Relaxed structures from a DFT study of interstitial Cu at the P core of the 30° Shockley partial in InP (F-43m)

They can include metastable forms and reference structures, such as a clean host or a free molecule. Learned potentials proposed many of the starting structures, and made any amorphous part.

The defect in the dipole's cell (CuIn288P288, charge +1), relaxed in r2SCAN:
577
Lattice="22.3452 -20.4671 0.9988 21.172 20.4671 -0.9253 0 0 16.707" pbc="T T T"
P 13.014 9.845 -0.42
In 27.549 7.217 -0.256
P 27.512 9.773 -0.256
In 29.907 10.639 -0.34
In 15.456 10.662 -0.286
P 15.472 13.213 -0.25
P 17.883 6.383 -0.227
P 25.141 6.372 -0.195
In 20.313 7.227 -0.189
P 20.282 9.781 -0.207
In 22.7 10.628 -0.202
P 22.698 13.184 -0.162
In 25.105 14.032 -0.197
In 17.9 14.054 -0.172
In 25.219 3.817 -0.136
P 17.968 16.608 -0.077
P 25.128 16.588 -0.113
In 20.392 17.473 -0.055
In 15.863 0.427 0.034
In 22.941 0.412 0.023
P 13.523 -0.486 0.14
In 27.995 -2.975 0.232
In 13.549 -3.046 0.295
P 32.976 -3.734 0.368
In 11.176 -6.575 0.486
In 32.948 -6.309 0.482
P 11.226 -4.057 0.496
P 8.736 -7.285 0.622
In 6.345 -3.014 0.74
In 35.417 -2.919 0.849
P 6.391 -0.448 0.874
In 4.056 0.463 0.995
P 42.966 -0.437 1.102
In 40.57 0.427 1.169
P 4.401 3 1.249
P 35.621 -0.39 1.281
In 6.85 3.81 1.307
P 6.871 6.371 1.422
In 35.926 3.887 1.519
P 9.975 -0.644 1.632
P 35.969 6.438 1.559
In 9.239 7.271 1.6
P 11.889 2.915 1.722
P 33.521 3.128 1.69
Cu 11.808 6.181 1.665
In 31.146 7.285 1.703
P 31.129 9.831 1.731
In 11.794 10.683 1.665
In 14.321 3.788 1.848
P 14.201 6.369 1.764
P 28.761 6.385 1.827
In 16.687 7.255 1.849
P 16.645 9.801 1.824
In 26.312 10.624 1.839
In 28.826 3.825 1.888
P 21.522 6.374 1.903
In 23.937 7.222 1.893
P 23.902 9.778 1.883
In 19.081 10.637 1.881
P 19.091 13.193 1.921
P 26.304 13.18 1.876
In 21.509 14.045 1.937
P 31.263 -0.449 1.978
P 19.185 2.972 1.953
P 26.426 2.969 1.956
In 21.601 3.819 1.968
P 21.566 16.602 2.03
In 23.977 17.466 2.003
P 24.175 -0.442 2.108
In 12.247 0.387 2.147
In 19.349 0.42 2.134
In 26.576 0.416 2.07
P 16.948 -0.433 2.186
P 19.531 -17.481 2.3
In 21.935 -16.619 2.252
P 22.004 -14.061 2.337
In 24.415 -13.208 2.343
In 21.994 -6.393 2.339
P 21.928 -3.838 2.263
In 17.103 -2.989 2.3
In 24.341 -2.992 2.269
In 33.509 0.663 2.333
In 17.199 -13.193 2.399
P 24.442 -10.65 2.373
P 17.202 -10.639 2.428
In 19.608 -9.795 2.377
In 26.857 -9.8 2.416
P 19.583 -7.239 2.359
P 26.854 -7.244 2.384
In 14.752 -6.411 2.449
P 14.709 -3.852 2.41
P 29.231 -3.831 2.355
In 31.651 -2.944 2.392
In 29.272 -6.384 2.459
In 9.962 -3.113 2.479
P 31.716 -10.649 2.558
In 12.374 -9.824 2.568
P 12.356 -7.272 2.611
P 34.164 -7.213 2.599
In 7.532 -6.441 2.718
In 36.6 -6.388 2.828
P 7.558 -3.888 2.778
In 7.822 0.412 2.806
P 36.659 -3.833 2.92
In 39.107 -3.003 3.019
P 2.975 -0.441 3.104
P 39.372 -0.456 3.238
In 0.587 0.436 3.164
In 36.981 0.378 3.35
P 8.126 2.918 3.381
P 37.099 2.961 3.572
P 10.6 6.286 3.699
In 34.774 7.267 3.665
In 10.579 3.676 3.768
In 32.38 3.987 3.806
P 32.344 6.515 3.795
P 13.012 9.82 3.779
In 29.925 10.654 3.832
P 17.876 6.371 3.948
In 27.556 7.235 3.916
In 13.061 7.275 3.934
P 27.523 9.791 3.918
In 15.446 10.661 3.913
P 15.459 13.215 3.931
P 15.531 2.96 3.978
P 30.035 2.969 3.964
In 17.96 3.81 4.027
In 25.219 3.821 4.037
P 25.149 6.378 3.977
In 20.307 7.223 3.983
P 20.285 9.78 3.97
In 22.703 10.632 3.975
P 22.714 13.191 4.014
In 25.125 14.048 3.979
In 17.888 14.051 4.012
In 30.122 0.39 4.106
P 22.815 2.969 4.063
P 17.946 16.605 4.114
P 25.19 16.611 4.062
In 20.367 17.467 4.127
P 20.582 -0.439 4.207
P 27.731 -0.449 4.197
In 15.664 0.409 4.238
In 22.977 0.417 4.188
P 23.131 -17.473 4.339
In 25.547 -16.613 4.346
In 20.721 -2.992 4.346
In 18.317 -16.628 4.397
P 25.62 -14.056 4.439
In 20.794 -13.209 4.432
P 23.207 -7.242 4.436
P 18.319 -3.843 4.381
P 25.563 -3.845 4.377
In 27.981 -2.989 4.419
P 13.222 -0.443 4.374
P 18.388 -14.065 4.475
In 28.032 -13.199 4.515
P 20.812 -10.649 4.464
P 28.086 -10.641 4.517
In 16.001 -9.802 4.528
In 23.223 -9.799 4.458
P 15.975 -7.25 4.521
In 18.377 -6.398 4.45
In 25.624 -6.399 4.462
P 32.991 -3.722 4.541
In 13.476 -2.998 4.478
P 13.602 -10.657 4.623
In 30.502 -9.771 4.633
P 30.531 -7.207 4.567
In 11.114 -6.366 4.672
In 32.952 -6.301 4.658
P 11.057 -3.772 4.69
P 8.731 -7.259 4.797
In 6.433 -3.006 4.909
In 35.458 -2.962 5.021
P 6.738 -0.445 5
In 4.294 0.425 5.138
In 33.595 0.656 5.131
P 42.884 -0.441 5.293
In 40.494 0.43 5.373
P 4.446 2.982 5.415
P 35.842 -0.467 5.484
In 6.881 3.811 5.468
P 6.945 6.377 5.576
In 35.953 3.895 5.678
P 35.978 6.444 5.742
In 9.357 7.239 5.798
P 11.842 2.875 5.936
P 33.565 3.106 5.863
In 31.139 7.296 5.901
P 31.127 9.839 5.913
In 11.798 10.702 5.853
In 14.276 3.771 6.04
In 28.814 3.831 6.03
P 14.254 6.342 5.984
P 28.755 6.39 5.999
In 16.679 7.226 6.036
P 16.653 9.783 6.001
In 26.311 10.618 6.016
P 19.191 2.974 6.127
P 26.417 2.97 6.13
In 21.605 3.82 6.143
P 21.523 6.375 6.075
In 23.938 7.22 6.064
P 23.901 9.775 6.059
In 19.079 10.633 6.058
P 19.096 13.189 6.093
P 26.298 13.173 6.059
In 21.512 14.046 6.108
P 31.47 -0.378 6.181
P 21.575 16.604 6.194
In 23.984 17.477 6.159
P 16.97 -0.441 6.284
P 24.147 -0.446 6.301
In 19.365 0.421 6.268
In 26.538 0.417 6.271
In 21.921 -16.615 6.432
P 21.925 -3.84 6.45
P 19.513 -17.479 6.477
P 21.998 -14.057 6.516
In 24.407 -13.197 6.525
P 24.445 -10.641 6.549
P 19.581 -7.238 6.544
In 21.992 -6.395 6.522
P 14.71 -3.861 6.538
P 29.259 -3.81 6.529
In 17.103 -2.996 6.457
In 24.337 -2.995 6.452
In 17.206 -13.19 6.576
P 17.203 -10.636 6.613
In 19.61 -9.794 6.559
In 26.862 -9.791 6.6
P 26.865 -7.233 6.562
In 14.757 -6.418 6.607
In 29.286 -6.368 6.638
In 31.681 -2.9 6.568
In 12.101 0.384 6.57
P 31.735 -10.667 6.726
In 12.374 -9.829 6.703
P 12.359 -7.279 6.7
P 34.163 -7.201 6.777
In 7.526 -6.457 6.907
In 9.925 -3.111 6.919
In 36.599 -6.388 7.022
P 7.527 -3.908 7
P 36.648 -3.836 7.128
In 39.088 -2.987 7.209
P 3.007 -0.427 7.19
In 7.681 0.44 7.232
In 0.611 0.437 7.279
P 39.313 -0.438 7.463
In 36.92 0.457 7.606
P 8.09 2.962 7.583
P 9.93 -0.636 7.745
P 37.1 3.01 7.762
In 34.76 7.279 7.841
In 10.555 3.738 7.947
P 10.581 6.322 7.896
P 13.01 9.797 7.948
In 32.365 3.903 7.954
P 32.351 6.457 7.962
In 12.997 7.229 8.025
In 29.908 10.639 8.013
P 15.558 2.97 8.148
P 29.998 3.002 8.128
P 17.903 6.386 8.13
In 27.549 7.217 8.097
P 20.287 9.783 8.148
P 27.512 9.773 8.097
In 15.441 10.642 8.082
P 15.469 13.199 8.106
In 30.177 0.456 8.21
P 22.811 2.966 8.243
In 17.973 3.833 8.198
In 25.219 3.818 8.217
P 25.141 6.373 8.155
In 20.323 7.229 8.163
In 22.702 10.63 8.151
P 22.7 13.185 8.192
In 17.895 14.048 8.183
In 25.106 14.034 8.156
P 25.13 16.59 8.241
P 27.783 -0.432 8.343
P 17.966 16.604 8.277
In 20.39 17.472 8.299
P 20.535 -0.434 8.393
In 15.862 0.434 8.39
In 22.94 0.413 8.376
P 23.14 -17.474 8.503
In 25.559 -16.614 8.502
In 20.702 -2.987 8.524
P 13.524 -0.485 8.498
In 18.33 -16.618 8.584
P 25.639 -14.057 8.598
In 20.798 -13.205 8.614
P 20.819 -10.647 8.642
In 23.229 -9.796 8.638
P 23.215 -7.24 8.613
In 18.362 -6.393 8.629
In 25.631 -6.392 8.638
P 18.295 -3.835 8.561
P 25.577 -3.837 8.552
In 27.995 -2.975 8.588
P 18.393 -14.058 8.655
In 28.065 -13.22 8.667
P 28.094 -10.656 8.689
In 15.984 -9.798 8.706
P 15.955 -7.24 8.702
P 30.531 -7.224 8.743
P 32.976 -3.733 8.721
In 13.549 -3.043 8.65
P 13.574 -10.63 8.801
In 30.514 -9.794 8.806
In 11.176 -6.574 8.84
In 32.947 -6.308 8.838
P 11.226 -4.056 8.85
P 8.736 -7.286 8.975
In 6.346 -3.01 9.094
In 35.417 -2.919 9.204
P 6.394 -0.445 9.228
In 4.06 0.467 9.349
P 42.965 -0.438 9.455
In 40.57 0.427 9.522
P 35.62 -0.39 9.634
P 4.408 3.003 9.602
In 6.855 3.831 9.661
P 6.925 6.388 9.775
In 35.926 3.887 9.873
P 35.968 6.438 9.913
P 9.977 -0.642 9.987
P 33.521 3.128 10.043
In 9.357 7.21 9.965
In 11.794 10.687 10.014
P 11.892 2.921 10.072
P 14.251 6.382 10.114
In 31.145 7.285 10.056
P 31.129 9.831 10.085
In 14.302 3.823 10.199
In 28.826 3.826 10.242
P 28.76 6.386 10.181
In 16.677 7.235 10.203
In 23.942 7.223 10.246
P 16.658 9.79 10.177
P 23.905 9.779 10.236
In 19.081 10.638 10.234
In 26.314 10.625 10.193
P 26.305 13.181 10.23
P 31.262 -0.448 10.331
P 19.184 2.973 10.307
P 26.426 2.97 10.31
In 21.599 3.82 10.321
P 21.53 6.375 10.256
P 19.094 13.194 10.274
In 21.51 14.047 10.29
In 26.575 0.417 10.424
P 21.567 16.604 10.384
In 23.977 17.467 10.355
P 16.948 -0.431 10.539
P 24.174 -0.441 10.462
In 12.244 0.405 10.498
In 19.349 0.423 10.487
In 21.937 -16.618 10.606
P 21.928 -3.837 10.616
In 24.341 -2.992 10.623
P 19.532 -17.481 10.653
P 22.011 -14.06 10.69
In 24.426 -13.21 10.695
P 24.447 -10.651 10.726
In 19.608 -9.794 10.73
P 19.583 -7.239 10.712
P 26.857 -7.247 10.737
In 21.993 -6.392 10.693
P 29.232 -3.836 10.708
In 17.103 -2.987 10.654
In 31.65 -2.943 10.745
In 33.508 0.663 10.686
In 17.198 -13.193 10.752
P 17.201 -10.639 10.781
In 26.864 -9.805 10.769
In 14.752 -6.41 10.803
In 29.276 -6.391 10.811
P 14.709 -3.852 10.764
In 9.963 -3.11 10.833
P 31.731 -10.683 10.912
In 12.374 -9.824 10.921
P 12.356 -7.272 10.964
P 34.164 -7.21 10.951
In 7.533 -6.44 11.071
P 7.56 -3.887 11.131
In 36.6 -6.389 11.181
In 7.827 0.423 11.157
P 36.66 -3.834 11.273
In 39.107 -3.003 11.372
P 2.976 -0.439 11.456
In 0.587 0.436 11.517
P 39.372 -0.456 11.591
In 36.981 0.378 11.703
P 8.135 2.927 11.731
P 37.099 2.961 11.925
In 34.773 7.267 12.019
In 10.588 3.718 12.098
P 10.591 6.307 12.084
P 32.343 6.515 12.149
P 13.01 9.796 12.119
In 32.379 3.987 12.159
In 13.001 7.227 12.166
In 29.925 10.654 12.186
P 15.528 2.966 12.321
P 30.035 2.969 12.317
P 17.897 6.373 12.297
P 25.15 6.379 12.334
In 20.318 7.224 12.337
In 27.556 7.235 12.271
P 20.29 9.781 12.322
P 27.523 9.791 12.273
In 15.438 10.648 12.251
In 22.705 10.634 12.328
P 15.458 13.207 12.282
In 25.126 14.049 12.332
P 22.815 2.97 12.417
In 17.957 3.815 12.379
In 25.218 3.822 12.391
P 22.716 13.193 12.367
In 17.885 14.048 12.363
P 25.191 16.612 12.415
P 27.731 -0.449 12.549
In 22.977 0.418 12.541
In 30.121 0.391 12.46
P 17.945 16.603 12.467
In 20.366 17.467 12.48
P 20.582 -0.439 12.561
In 15.662 0.418 12.589
P 23.132 -17.473 12.692
In 25.549 -16.612 12.696
P 18.319 -3.843 12.734
P 25.563 -3.845 12.73
In 20.72 -2.991 12.7
P 13.222 -0.44 12.722
In 18.318 -16.627 12.75
P 18.389 -14.064 12.827
P 25.634 -14.055 12.791
In 20.796 -13.209 12.782
P 20.813 -10.649 12.816
In 23.224 -9.799 12.809
P 23.207 -7.243 12.789
In 18.377 -6.398 12.804
In 25.625 -6.4 12.813
In 13.476 -2.995 12.83
In 27.982 -2.99 12.77
In 28.056 -13.206 12.855
P 28.092 -10.646 12.871
In 16.001 -9.802 12.881
P 15.975 -7.25 12.874
P 30.534 -7.218 12.919
P 32.99 -3.719 12.893
P 13.601 -10.657 12.977
In 30.514 -9.788 12.975
In 11.114 -6.366 13.026
In 32.95 -6.297 13.005
P 11.058 -3.772 13.043
P 8.732 -7.259 13.151
In 6.433 -3.005 13.26
P 6.738 -0.443 13.348
In 35.458 -2.961 13.372
In 4.293 0.425 13.49
In 33.595 0.656 13.484
P 42.884 -0.441 13.645
In 40.494 0.431 13.725
P 35.842 -0.466 13.837
P 4.446 2.982 13.767
In 6.88 3.811 13.812
P 6.94 6.376 13.947
In 35.953 3.896 14.031
P 35.978 6.444 14.095
In 9.356 7.239 14.114
P 33.565 3.106 14.216
In 11.795 10.708 14.17
P 11.841 2.877 14.275
P 14.259 6.342 14.253
In 31.139 7.296 14.255
P 16.654 9.784 14.346
P 31.127 9.84 14.267
In 14.273 3.772 14.386
In 28.814 3.831 14.384
P 21.523 6.375 14.434
P 28.755 6.391 14.354
In 16.682 7.227 14.367
In 23.938 7.22 14.422
P 23.901 9.775 14.413
In 19.081 10.633 14.406
In 26.311 10.618 14.37
P 19.097 13.189 14.445
P 26.298 13.173 14.413
P 31.47 -0.378 14.534
P 19.191 2.974 14.48
P 26.417 2.97 14.483
In 21.605 3.82 14.497
In 21.513 14.046 14.46
P 21.574 16.604 14.547
In 23.984 17.476 14.511
P 16.97 -0.441 14.633
In 19.365 0.421 14.622
In 26.538 0.416 14.624
P 24.148 -0.446 14.654
P 19.513 -17.479 14.83
In 21.921 -16.615 14.784
P 21.925 -3.84 14.802
In 17.103 -2.995 14.809
In 24.337 -2.995 14.804
P 21.998 -14.057 14.866
In 17.207 -13.19 14.929
In 24.408 -13.197 14.87
P 24.444 -10.641 14.901
In 19.61 -9.794 14.911
In 26.862 -9.791 14.946
P 19.581 -7.238 14.897
P 26.865 -7.233 14.913
In 21.992 -6.395 14.874
P 14.71 -3.86 14.889
P 29.259 -3.809 14.88
In 31.681 -2.9 14.921
In 12.103 0.386 14.916
P 17.203 -10.636 14.966
In 14.758 -6.417 14.96
In 29.285 -6.368 14.983
P 31.734 -10.666 15.093
In 12.374 -9.829 15.057
P 12.359 -7.279 15.053
P 34.161 -7.196 15.124
In 7.526 -6.456 15.26
In 9.926 -3.111 15.271
In 36.599 -6.386 15.367
P 7.527 -3.907 15.352
P 36.648 -3.834 15.48
P 3.006 -0.428 15.542
In 39.088 -2.987 15.56
In 0.61 0.436 15.632
In 7.678 0.431 15.582
P 39.313 -0.437 15.816
P 8.08 2.955 15.933
In 36.92 0.457 15.959
P 9.932 -0.634 16.097
P 37.1 3.01 16.116
In 13.067 7.307 16.244
In 34.761 7.279 16.195
In 10.546 3.702 16.287
In 32.365 3.903 16.307
P 10.6 6.306 16.297
P 32.352 6.457 16.315
P 15.559 2.966 16.492
P 29.998 3.002 16.482
In 30.177 0.456 16.564
P 22.811 2.965 16.597
In 17.975 3.828 16.552
P 20.535 -0.435 16.746
P 27.783 -0.432 16.696
P 23.138 -17.475 16.856
In 18.33 -16.618 16.937
In 25.557 -16.616 16.853
P 18.295 -3.836 16.913
P 25.576 -3.836 16.905
In 20.702 -2.988 16.877
P 18.393 -14.058 17.008
P 25.623 -14.058 16.952
In 20.798 -13.205 16.964
In 28.039 -13.213 17.01
P 28.086 -10.651 17.043
P 20.818 -10.647 16.994
In 23.228 -9.796 16.989
P 23.215 -7.24 16.966
In 18.363 -6.393 16.982
In 25.631 -6.391 16.989
In 15.984 -9.798 17.059
In 30.499 -9.775 17.149
P 15.955 -7.24 17.055
P 30.526 -7.211 17.095
P 13.574 -10.63 17.154
